When HfSnO₄ (hafnium tin oxide) (R-3m) (pressurized to 8 GPa) is calculated with r²SCAN (remark: doubtful), the enthalpy relative to the I41/a phase is 75.59 meV atom⁻¹.